According to HSE06-D3(BJ)//r2SCAN+rVV10, the reaction MoOCl4 → MoOCl3* + Cl* (opening one of the surface's Si-Si bonds) on Si(100)-(2×1) with H-Si-Si-H surface dimers (one H per dimer atom) (1.18 nm² surface unit cell) (remark: r2SCAN+rVV10 missed its lab check on barriers; a higher saddle may lie on the way; a spin crossing wasn't calculated; an electron probably moves on adsorption; an unconfirmed saddle; its electronic state is in doubt; the path was followed in a higher electronic state) has an activation barrier relative to the adsorbed state of 0.72 eV. According to ωB97M-V//r2SCAN+rVV10, the reaction C2H3O2* + HCl → AcOH + Cl* at a full inhibitor layer of acetic acid (bound by AcOH + OH* → C2H3O2* + H2O; 0.7 per nm²) on methylated a-SiO2 slab modeling SiOCH, bearing 2.8 Si-CH3 groups and 1.4 OH groups per nm² (1.45 nm² surface unit cell) (remark: r2SCAN+rVV10 missed its lab check on layers' densities and losses; a higher saddle may lie on the way; one patch of a glass that a learned potential made; the saddle covers only part of the step; the slab may have a lower form) has an activation barrier relative to the adsorbed state of 0.72 eV and an E_TS relative to the separated reactants of 0.36 eV. According to HSE06-D3(BJ)//r2SCAN+rVV10, the reaction Ru(PhEt)(Et-chd) → Ru(PhEt)* + Et-chd (Ru(PhEt)(Et-chd) = (1-ethyl-1,4-cyclohexadiene)(ethylbenzene)ruthenium) on wz-CoO(0001) with 5.7 bridging OH nm⁻², as a model of the native oxide on cobalt (1.40 nm² surface unit cell) (remark: r2SCAN+rVV10 missed its lab check on barriers; a lower path may exist; crowded by its periodic images) has an activation barrier relative to the adsorbed state of 1.44 eV. According to r2SCAN+rVV10, the reaction Ru(tmm)(CO)3 → C7H5O3Ru* + H* (by C-H scission, on the surface's metal atoms; Ru(tmm)(CO)3 = tricarbonyl(trimethylenemethane)ruthenium) on Cu(100)-c(2×2)-Cl (fourfold hollow sites) (1.01 nm² surface unit cell) (remark: this method missed its lab check on barriers; a higher saddle may lie on the way) has an activation barrier relative to the adsorbed state of 2.82 eV and an E_TS relative to the separated reactants of 2.35 eV. According to optB88-vdW//r2SCAN+rVV10, the reaction Ru(chd)(CO)3 → RuC9H8O3* (in which its C bonds to the surface's O; Ru(chd)(CO)3 = tricarbonyl(1,3-cyclohexadiene)ruthenium) on disordered RuO2/Ru(0001) with 3.8 OH nm⁻², a stand-in for ruthenium's native oxide (1.57 nm² surface unit cell) (remark: r2SCAN+rVV10 missed its lab check on barriers; a lower, reacted state exists; its electronic state is in doubt; one patch of a glass that a learned potential made) has an activation barrier relative to the adsorbed state of 0.27 eV. At the optB88-vdW//r2SCAN+rVV10 level, the reaction MoOF3* + H2 → MoHOF2* + HF on amorphous Ta2O5 with 4.7 OH nm⁻² after the reaction O-H* + MoOF4 → O-MoOF3* + HF (1.27 nm² surface unit cell) (remark: not checked against measurements; an unconfirmed saddle; one patch of a glass that a learned potential made; the precursor's own reaction is doubtful; the slab has a lower form) shows an activation barrier relative to the adsorbed state of 1.29 eV and an E_TS relative to the separated reactants of 1.20 eV. At the HSE06-D3(BJ)//r2SCAN+rVV10 level, the reaction Ge-H* + Ru(EtCp)2 → Ge-Ru(EtCp)* + EtCpH (Ru(EtCp)2 = bis(ethylcyclopentadienyl)ruthenium) on Ge(100)-(2×1) with H-Ge-Ge-H surface dimers (one H per dimer atom) (1.28 nm² surface unit cell) (remark: r2SCAN+rVV10 missed its lab check on barriers; a lower path may exist) shows an activation barrier relative to the adsorbed state of 1.66 eV and an E_TS relative to the separated reactants of 0.80 eV. According to optB88-vdW//r2SCAN+rVV10, the reaction Cu(hfac)2 → C10HCuF12O4* + H* (by C-H scission; Cu(hfac)2 = bis(hexafluoroacetylacetonato)copper) on clean Ru(0001) surface (1.57 nm² surface unit cell) (remark: r2SCAN+rVV10 missed its lab check on barriers; crowded by its periodic images; the adsorbed molecule has a nearly broken bond) has an activation barrier relative to the adsorbed state of 1.53 eV. At the RPBE//r2SCAN+rVV10 level, the reaction N-H* + MoO2Cl2 → N-MoO2Cl* + HCl on θ-TaN(0001) with every next-layer N site taken by NH (0.89 nm² surface unit cell) (remark: r2SCAN+rVV10 missed its lab check on barriers; crowded by its periodic images; its electronic state is in doubt; the adsorbed molecule is an ion) shows an activation barrier relative to the adsorbed state of 1.82 eV. According to optB88-vdW//r2SCAN+rVV10, the reaction C4H11O3Si* + H2 → Si(nBu)(OH)3 + H* at a full inhibitor layer of butyltrihydroxysilane (bound by Si(nBu)(OH)3 → SiC4H11O3* + ½ H2; 5.6 per nm²) on clean TiN (100) facet (1.78 nm² surface unit cell) (remark: r2SCAN+rVV10 missed its lab check on layers' densities and losses; a higher saddle may lie on the way) has an activation barrier relative to the adsorbed state of 2.92 eV and an E_TS relative to the separated reactants of 2.85 eV. At the r2SCAN+rVV10 level, the reaction C5H13O2Si* + H* → C3H8 + C2H6O2Si* at a full inhibitor layer of trimethoxy(propyl)silane (bound by Si(nPr)(OMe)3 + H* → SiC5H13O2* + CH4O; 2.0 per nm²) on amorphous WO3, OH coverage 4.1 nm⁻² (native WOx model) (1.46 nm² surface unit cell) (remark: this method missed its lab check on layers' densities and losses; a higher saddle may lie on the way; a lower path may exist; one patch of a glass that a learned potential made) shows a ΔE‡ of 2.12 eV. At the HSE06-D3(BJ)//r2SCAN+rVV10 level, the reaction Mo(PhEt)(PhEt·H)* + H2 → MoH(PhEt)* + PhEt·H2 on β-Si3N4(0001) with 6.0 OH and 6.0 NH per nm², carrying the product of O-H* + Mo(PhEt)2 → O-Mo(PhEt)(PhEt·H)* (1.50 nm² cell) (remark: not checked against measurements; a higher saddle may lie on the way; a lower path may exist; the reference surface relaxed to a lower form; the slab has a lower form; the surface rearranged as it relaxed) shows an activation barrier relative to the adsorbed state of 1.07 eV and an E_TS relative to the separated reactants of 0.98 eV. According to ωB97M-V//r2SCAN+rVV10, the reaction MoO2(acac)* + H2 → MoHO2* + Hacac on amorphous MoO3 with 4.1 OH per nm² (a model of molybdenum's native oxide), carrying the product of O-H* + MoO2(acac)2 → O-MoO2(acac)* + Hacac (1.46 nm² surface unit cell) (remark: not checked against measurements; from a constrained structure, not a true saddle; one patch of a glass that a learned potential made; the precursor's own reaction is doubtful) has an activation barrier relative to the adsorbed state of 1.72 eV and an E_TS relative to the separated reactants of 1.62 eV. According to optB88-vdW//r2SCAN+rVV10, the reaction Zr(NMe2)4 → C8H23N4Zr* + H* (by C-H scission; Zr(NMe2)4 = tetrakis(dimethylamido)zirconium) at a full inhibitor layer of aniline (bound by aniline → C6H6N* + ½ H2; 2.7 per nm²), less one molecule per cell, on clean W(110) surface (1.48 nm² surface unit cell) (remark: not checked against measurements; its electronic state is in doubt) has an activation barrier relative to the adsorbed state of 0.72 eV. At the r2SCAN+rVV10 level, the reaction Hf(NEtMe)4 → Hf(NEtMe)3* + NEtMe* (Hf(NEtMe)4 = tetrakis(ethylmethylamido)hafnium) on clean NiAl (110) facet (0.92 nm² surface unit cell) (remark: this method missed its lab check on barriers; crowded by its periodic images) shows an activation barrier relative to the adsorbed state of 0.54 eV and an E_TS relative to the separated reactants of -1.66 eV. At the optB88-vdW//r2SCAN+rVV10 level, the reaction MoO2Cl2 → MoO2Cl* + Cl* on hydroxylated hexagonal La2O3(0001) (10.0 OH/nm²) (1.20 nm² surface unit cell) (remark: r2SCAN+rVV10 missed its lab check on barriers; a higher saddle may lie on the way; an unconfirmed saddle; includes a surface proton's move; other bonds change too; the slab has a lower form; the surface has many forms, and lower ones may exist) shows an activation barrier relative to the adsorbed state of 0.09 eV.